Calculations on aqueous [Hf(H2P2O7)(OH)2(H2O)4] (capped trigonal prismatic, singlet, ligand bound by 1 phosphoryl O, protonated at phosphoryl O ×2; ligand, in any protonation state: pyrophosphate) with B3LYP-D4/C-PCM with no outer waters yield a bond length from Hf to the ligand's phosphoryl O of 2.163 Å, a shortest bond length from Hf to hydroxide of 2.012 Å, a longest bond length from Hf to hydroxide of 2.022 Å, a shortest bond length from Hf to water of 2.239 Å and a longest bond length from Hf to water of 2.312 Å.